Calculated properties

## Ge dangling bond backed by two Ge atoms and one Si atom near the interface of SiO₂ on Si₀.₂₅Ge₀.₇₅(001) at its own lattice constant, 0.5 Å into the Si0.25Ge0.75 from interface 2, total charge 0, reaction: Ge• + H2O → Ge-OH + H
RPBE results
remark: one path at one site in one model; the released atom ends up bonded, not free; an end point may not be fully relaxed; not checked against measurements
EIS − E(DB⁰) − E(H₂O, gas): 0.07 eV